Simulation summary

[DFT (PBE)] Cu3YBa2O8 in P4/mmm, neutral point defect V_Cu (6-fold site), 28-atom simulation cell, with respect to the elemental phases: formation energy = 4.04 eV
[r2SCAN+D4] ZnSb2O4 in P42/mbc, neutral O vacancy (next to 2 Sb and 1 Zn), 28-atom cell, from the pure elements (remark: doubtful: it includes the strain energy of another functional's geometry): formation energy = 3.86 eV
[PET-OMat-S (machine-learned potential)] In2AsSb in P3m1, neutral point defect Sb_i, 36-atom simulation cell, with respect to the elemental phases: formation energy = 2.08 eV
[SevenNet-0 (machine-learned potential)] Al2GaInN4 in Cm, neutral point defect V_Al (site 4 of 4), 32-atom simulation cell, with respect to the elemental phases: formation energy = 8.00 eV